DFT results

Ca and Hf co-doped wurtzite AlN (16.7% and 16.7% of cation sites, respectively), (0001) film at +2% biaxial strain, one quasi-random Al32Ca8Hf8N48 cell, single domain / r2SCAN+rVV10 (remark: not checked against measurements) / piezoelectric constant e33: 2.23 C/m² / piezoelectric constant e31: -0.55 C/m² / piezoelectric constant e15: -0.18 C/m² / piezoelectric constant e31,f of a clamped film: -1.86 C/m²
cation-deficient wurtzite GaN with 4.17% of cation sites vacant to compensate Ti on 12.5% of cation sites, stress-free, one quasi-random Ga40Ti6N48 cell, single domain / r2SCAN (remark: not checked against measurements) / piezoelectric constant e33: 0.90 C/m² / piezoelectric constant e31: -0.31 C/m² / piezoelectric constant e15: -0.22 C/m² / piezoelectric constant e31,f of a clamped film: -0.58 C/m²
wurtzite Al0.75Sc0.25N alloyed with B at 4.17% of the cation sites, stress-free, one quasi-random Al34Sc12B2N48 cell, single domain / r2SCAN+rVV10 (remark: not checked against measurements) / piezoelectric constant e33: 2.22 C/m² / piezoelectric constant e31: -0.66 C/m² / piezoelectric constant e15: -0.20 C/m² / piezoelectric constant e31,f of a clamped film: -1.84 C/m²
Ge-substituted Pca2₁ Hf0.5Zr0.5O2, 6.25% of cation sites, (001) film at -1% biaxial strain, one quasi-random Hf15Zr15Ge2O64 cell, single domain, axis 1 the long one and 3 along the polarization as counted from fluorite / r2SCAN (remark: not checked against measurements) / piezoelectric constant e33: -1.40 C/m² / piezoelectric constant e31: -2.29 C/m² / piezoelectric constant e32: -1.85 C/m² / piezoelectric constant e15: -0.39 C/m² / piezoelectric constant e24: 0.81 C/m²
wurtzite ZnO alloyed with Be at 8.33% of the cation sites, stress-free, one quasi-random Zn44Be4O48 cell, single domain / r2SCAN (remark: not checked against measurements) / piezoelectric constant e33: 1.22 C/m² / piezoelectric constant e31: -0.62 C/m² / piezoelectric constant e15: -0.48 C/m² / piezoelectric constant e31,f of a clamped film: -1.21 C/m²
Pca2_1 ZrO2 with 12.5 cat.% Y filling consecutive cation layers one by one along the a axis and compensating V_O on 3.12% of O sites, stress-free, Zr28Y4O62 cell, single domain, axis 1 the long one and 3 along the polarization as counted from fluorite / r2SCAN+rVV10 (remark: not checked against measurements; the polar phase is strongly distorted) / piezoelectric constant e33: -0.73 C/m² / piezoelectric constant e31: -0.06 C/m² / piezoelectric constant e32: -0.95 C/m² / piezoelectric constant e15: 0.16 C/m² / piezoelectric constant e24: 1.28 C/m²
wurtzite GaN alloyed with La at 16.7% of the cation sites, (0001) film at +1% biaxial strain, one quasi-random Ga40La8N48 cell, single domain / r2SCAN (remark: not checked against measurements) / piezoelectric constant e33: 0.98 C/m² / piezoelectric constant e31: -0.41 C/m² / piezoelectric constant e15: -0.37 C/m² / piezoelectric constant e31,f of a clamped film: -0.75 C/m²
Zn and Ta co-doped wurtzite AlN (33.3% and 16.7% of cation sites, respectively), stress-free, one quasi-random Al24Zn16Ta8N48 cell, single domain / r2SCAN (remark: not checked against measurements; linear only in small strains) / piezoelectric constant e33: 2.43 C/m² / piezoelectric constant e31: -0.34 C/m² / piezoelectric constant e15: -0.17 C/m² / piezoelectric constant e31,f of a clamped film: -1.54 C/m²